First-principles data

| Compound | Symmetry | System | Functional | Substitution energy E$_{sub}$ [eV] |
|---|---|---|---|---|
| Ba2Nb5O9 | P4/mmm | Ca substituting for Ba, 1 in 4 | DFT (PBEsol) | 0.90 |